Calculated properties

Mo2WB6 in R-3m by optB86b-vdW => calculated electronic band gap 0.00 eV
rhombohedral Zr3Si4C7 in No. 160 by HSE12s+SOC => V/N 12.7 Å^3/atom
orthorhombic MgScTiCSn in No. 47 by MACE-MPA-0 (machine-learned potential) => incompressibility 103 GPa
B2 CoHf, constrained to the CoIn lattice by GGA-PBEsol => total magnetic moment per atom 0.19 μB per atom
orthorhombic tungsten zirconium titanium nitride WZr2TiN4 in No. 25 by GGA-PBEsol => enthalpy of formation -1.45 eV atom⁻¹
hexagonal strontium copper silicide SrCu3Si2 in No. 191 by revTPSS => enthalpy of formation -0.17 eV atom⁻¹
Cu2SnGaP4 in I-4 by GGA-PBEsol => ρ(300 K) 31.2 μΩ·cm
Cs2Pd2PtSe4 in Fmmm by r2SCAN+D3(BJ) => calculated electronic band gap 1.25 eV